When Pbcn-phase HfO₂ with Y substituting 6.25% of the cations, compensated by O vacancies at 1.56% of O sites (clamped to the polar phase's (111) plane at +3% biaxial strain, in its own lowest orientation, one quasi-random Hf30Y2O63 cell) is calculated with r²SCAN+rVV10 (remark: not checked against measurements), the relative energy with respect to the ferroelectric Pca2_1 film is 45.4 meV per formula unit.

We ran LDA on r²SCAN+rVV10 geometries on a free-standing (001) slab of polar orthorhombic (Pca21) ZrO₂ with 6 cation layers (polar axis c, 1×2 cell, with 2 × (OH⁻ added on the positive face and H⁺ added on the negative face), doped with 2 Sm for Zr and 1 O vacancy per 53 Å² cell, dopants in the outermost cation layer at the polarization's negative face) (remark: not checked against measurements; sensitive to the arrangement of H) and found that its Δ[E_vac(+P face) − E_vac(−P face)] on doping is -0.13 eV.

We ran DD-PBE0 on HSE06 geometries on an O vacancy adjacent to Mg replacing Hf (VO–MgHf) in ferroelectric orthorhombic HfO₂ (charge -1, spin 1/2, on the O site with 3 Hf at a mean 2.10 Å, about C1 symmetry, nucleus: O with 4 Hf at 2.06 to 2.25 Å, 5.46 Å from the atom with the most spin) (remark: the electron may be partly the host's own) and found that its ¹⁷O Fermi contact term is -11.8 MHz, its A_dip(¹⁷O) (A∥ = A_iso + 2A_dip) is -1.63 MHz, its CQ(¹⁷O) is -1.17 MHz and its spin density integrated over the atom's Voronoi cell is 0.011 electrons.

When a Cl atom (in Cl2Sb; bonded to Sb; one of 2 alike) of the adsorbed product of the step O-H* + SbCl3 → O-SbCl2* + HCl on α-cristobalite SiO2(101) with 4.9 single silanols per nm² (coverage 0.61 per nm²) is calculated with r²SCAN on r²SCAN+rVV10 geometries (remark: the product may have lower forms; less sure, as electrons probably drifted into a level that the hole pulls down), the net Bader charge of the core-ionized chlorine atom, core-hole charge included is 0.10 e and the screening electrons gained by the adsorbate with the core hole (Bader count, which overstates charge transfer) is 0.15.

When Cl on O's site in monoclinic ZrO2 (space group P21/c) (on the O site with 3 Zr neighbours at a mean 2.09 Å, net spin 1 μB at charge 0 and 0 μB at charge -1) is calculated with DFT (r2SCAN) (remark: one charge would lose its carrier to a band; the host also self-traps holes; such energies were too low in their lab check), the vertical emission energy for radiative hole capture at charge state -1 is 3.86 eV.

We ran hybrid DFT (HSE06) on an Ag interstitial (Agᵢ) in sapphire (Al₂O₃) (in its lowest form at each charge) (remark: the same atoms are lower as another defect; the supercell may bias an open shell's anisotropy; not checked against measurements) and found that its E_f(strained) − E_f(unstrained) for q = +3 at EF = E_VBM, hydrostatic ΔV/V0 = -1.5% is 511 meV, its E_f(strained) − E_f(unstrained) for q = +3 at EF = E_VBM, hydrostatic ΔV/V0 = +1.5% is -496 meV, its strain-induced shift in formation energy under -2% in-plane biaxial strain on (001), q = +3, EF = E_VBM is 921 meV, its strain-induced shift in formation energy under +2% in-plane biaxial strain on (001), q = +3, EF = E_VBM is -230 meV, its ΔE_form (-1% strain, uniaxial stress ∥ [100], q = +3, EF at VBM, most stable orientation) is 161 meV and its ΔE_form (+1% strain, uniaxial stress ∥ [100], q = +3, EF at VBM, most stable orientation) is -44 meV.

When the H interstitial near the amorphous SiO₂/monolayer MoS₂ interface (0.4 Å into the monolayer MoS2 from interface 1, bonded to 1 O at charge +1, bonded to 1 H at charge -1, Fermi level at the VBM of monolayer MoS2, against H2 molecules) is calculated with HSE06+D3(BJ) (remark: one site in one model; the defect moves or rebonds away from this site; its depth differs with its charge; not checked against measurements), the formation energy of the -1 charge state is 3.01 eV.

We ran r²SCAN+rVV10 on the band of the rock of CH3 bonded to C (mixed with the skeletal bend at N bonded to two C and Hf; skeletal bend at Hf bonded to two Ge and three N; the 3rd highest in wavenumber of 3 such; one mode per cell) at the reacting site after the step Hf(NEtMe)4 → Hf(NEtMe)3* + NEtMe* on clean (100) face of germanium with p(2×2)-ordered buckled dimers (1.3 nm² cell) (remark: the product may have lower forms) and found that its relative contribution of the named vibration to the band is 29 %.

When a Ga atom (bonded to 4 O at 1.84 to 1.91 Å) (the higher in coupling of 2 such) in amorphous In-Ga-Zn-O (In:Ga:Zn = 1:2:1) (defect-free, quenched sample 6) is calculated with HSE06 on r²SCAN geometries (remark: such values missed their lab check; a learned potential made the glass), the ⁷¹Ga quadrupole coupling constant (C_Q) is 34.3 MHz.

We ran LAK on r²SCAN geometries on an O atom (bonded to 1 Ga and 3 Zn; 2.79 Å from the defect) at interstitial H (charge +1; as a hydroxyl; nearest metals In at 2.4 Å, Zn at 2.4 Å, Zn at 2.5 Å, Zn at 2.6 Å and Zn at 2.7 Å) in amorphous In-Ga-Zn oxide (In:Ga:Zn = 2:1:3) (remark: such values missed their lab check; a learned potential made the glass; the sign means little, as η is near 1) and found that its electric quadrupole coupling constant C_Q of the O-17 nucleus is 2.85 MHz.

When a surface O atom (bonded to H and 2 La, and to Ti of the adsorbate; level with the adsorbate-free surface's top heavy atom; one of 2 alike) beside the adsorbed product of the step O-H* + TiCl4 → O-TiCl3* + HCl on hydroxylated hexagonal La₂O₃(0001) (10.0 OH/nm²) (coverage 0.83 per nm²) is calculated with r²SCAN ΔSCF on r²SCAN+rVV10 geometries (remark: its lab check passed, but had no case like this; one of several forms of this termination; the surface is metastable, as it has a lower form; the substrate's O line converged slowly; the product may have lower forms; a little less sure, as it converged slowly), the binding energy offset of the oxygen 1s photoemission peak from the substrate's own peak is 2.67 eV and the final-state term of ΔEB(O 1s) relative to the substrate peak is 1.02 eV.

When an ordered monolayer of the amine C12H27N (R-NH2 → RNH2*, R = dodecyl) on clean GaN(10-10) (4.06 molecules per nm², 2 per cell) is calculated with r²SCAN+rVV10 on rev-vdW-DF2 geometries (remark: not checked against measurements; protons moved, so the layer isn't quite the equation's product), the grafting energy per molecule from the vapour onto the ungrafted surface (favourable when negative) is -3.00 eV.